crystal	symmetry	method	result
rhombohedral CuIn	R3̄m	PBEsol	ΔEf 0.2 eV atom⁻¹
rhombohedral Al₂NP	R3m	PBEsol	average volume per atom 15 Å3/atom